DFT results

Formula & System & Theory & Remark & Log10 of the reaction probability per collision from the gas (300 °C, if the layer doesn't block it) \\
\hline
F transfer to the surface (WOF4* → WOF3* + F*) on the Si-terminated (112) slab of tetragonal WSi2 with a preadsorbed Cl layer of 6.4 atoms nm⁻² & slab cell with a surface area of 1.24 nm² & harmonic transition-state theory on RPBE//rev-vdW-DF2 & the layer has a lower arrangement that the search missed; the surface itself rearranges; may include a further rebuilding of the surface; may be too fast, as any rise to the separated fragments isn't counted & -15.7 \\